Computed values

| Compound | Symmetry | Theory | Theoretical band gap [eV] |
|---|---|---|---|
| SrMg₃SnN₄ | Cm, monoclinic | DFT-HSE06 | 2.03 |
| Tl₂CePuSe₄ | P2/m, monoclinic | DFT-HSE06 | 1.94 |
| Bi4As2Se3 | P-3m1 | DFT-HSE06 | 0.62 |
| HfTi3Cu2 | P4mm | DFT-r2SCAN | 0.00 |
| C20H14F2 | P21/c | DFT-HSE06 | 3.12 |
| Cs₃LiNp₃S₈ | R3̄m, rhombohedral | DFT-HSE06 | 2.33 |
| Ta₂TeO₈ | C2/m, monoclinic | DFT-HSE06 | 4.42 |
| BaYbAsCl | R3m, rhombohedral | DFT-HSE06 | 1.01 |
| Sc₂PdSi₂ | C2/m, monoclinic | DFT-r2SCAN | 0.00 |
| Ge2B2O5 | P1 | DFT-r2SCAN | 3.62 |
| Co₂S₃ | R3̄, rhombohedral | DFT-HSE06 | 0.00 |
| AgZn3(CO3)4 | C2 | DFT-r2SCAN | 0.31 |